Simulation summary

Calculations on the reaction N-AlMe(OiPr)* + H → N-Al(OiPr)* + CH4 (ligand's removal by a hydrogen atom; following N-H* + AlMe2(OiPr) → N-AlMe(OiPr)* + CH4; the grafted Al is bonded to one N and one NH2 of the surface) on NH₂- and H-covered AlN(101̄0), each outermost Al bearing one NH₂ and each outermost N one H (slab model with a 0.93 nm² lateral cell) with HSE06-D3(BJ)//r2SCAN+rVV10 (remark: not checked against measurements) yield an activation energy with respect to the adsorbed reactant of 0.94 eV, an apparent activation energy (TS relative to the separated reactants) of 0.82 eV and a ΔE‡_rev (adsorbed products) of 2.14 eV. Calculations on the reaction Si3H8(g) + H* → Si2H5* + SiH4(g) (exchange with a surface group; the molecule's Si atom gives one of its own H atoms to the leaving group, and takes the surface's) at a surface Ge atom next to Si on H-covered Si(001)-2×1 (2.36 nm² cell) with rev-vdW-DF2//r2SCAN+rVV10 (remark: not checked against measurements) yield an activation energy with respect to the adsorbed reactant of 1.70 eV, an apparent activation energy (TS relative to the separated reactants) of 1.26 eV, a ΔE‡_rev (adsorbed products) of 1.99 eV and an overall energy barrier including desorption (largest rise from any state to a later one) of 1.70 eV.